| formula | symmetry | case | functional | remark | result |
|---|---|---|---|---|---|
| ZnTaO3 | P-1 | - | HSE06 | - | volume 14 Å³/atom |
| Co₄In₁₃ | C2/m | (001) face | r2SCAN | - | surface energy 0.5 J/m2 |
| La₃SbO₃ | C2/m | (100) face | r2SCAN | - | ionization potential 2.3 eV |
| TbNi2GeP | I4mm | (103) surface | RPBE | on the NiGe side of (103), next to Ni | barrier to splitting gaseous H2 in RPBE 0.40 eV; transition-state energy for splitting H2 in RPBE 0.40 eV |